DFT results

Compound & Space group & System & Method & Average displacement of first-nearest-neighbor atoms away from the defect site [Å] & Largest host-atom relaxation distance [Å] \\
\hline
Y$_{2}$TaNbO$_{8}$ & C2, No. 5 & neutral vacancy on the Y sublattice (site 2 of 2), 24-atom supercell & PBEsol & 0.151 & 0.280 \\
MgZn3O4 & Pmm2 & neutral Zn vacancy (site 2 of 2), 32-atom cell & r2SCAN & 0.176 & 0.185 \\
LiSr4Mg & I422 & neutral Li vacancy, 24-atom cell & PBEsol & 0.008 & 0.205 \\
ordered Hf$_{0.5}$Zr$_{0.5}$O$_{2}$ & P-4m2, No. 115 & neutral vacancy on the O sublattice (10-fold site), biaxial ε$_{∥}$ = +2.4% on (001), 48 atoms/cell & LDA & -0.051 & 0.269 \\
Mg$_{5}$ZnO$_{6}$ & C2/m, No. 12 & neutral vacancy on the O sublattice (next to 6 Mg), 24-atom supercell & PBE & 0.013 & 0.017 \\
Sc$_{2}$InGaN$_{4}$ & R-3m, No. 166 & neutral vacancy on the N sublattice (next to 3 Ga and 3 Sc), 32-atom supercell & PBEsol & 0.017 & 0.044 \\
NbW$_{3}$S$_{4}$Se$_{4}$ & P3m1, No. 156 & neutral vacancy on the W sublattice (site 3 of 3), 36-atom supercell & PBE+D3(BJ) & -0.003 & 0.153 \\
Ge$_{13}$Si & R3m, No. 160 & neutral vacancy on the Ge sublattice (site 4 of 13), 42-atom supercell & r2SCAN & -0.306 & 0.365 \\